Calculated properties

| compound | system | theory | remark | ¹⁷O quadrupole coupling C_Q (eQV_zz/h) [MHz] |
|---|---|---|---|---|
| a-InGaZnO4 at a low density of 5.53 g/cm³ | O atom (bonded to 1 In and 2 Ga at 1.86 to 2.20 Å), defect-free quenched configuration #1 | HSE06 on r2SCAN geometries | such values missed their lab check; a learned potential made the glass | 4.38 |